Q: What does r2SCAN give for MgCuAu4Zn2 (#166)?
A: The mean interband ε″ (800–2500 nm) is 29.

Task: estimate the r2SCAN result for LaMg2GaN (#63).
Answer: mean interband ε″ (800–2500 nm) 15

Task: estimate the r2SCAN result for Pt4AuZn (#123).
Answer: mean interband ε″ (800–2500 nm) 40

Task: estimate the r2SCAN result for La2Zn4InSi3 (#115).
Answer: mean interband ε″ (800–2500 nm) 38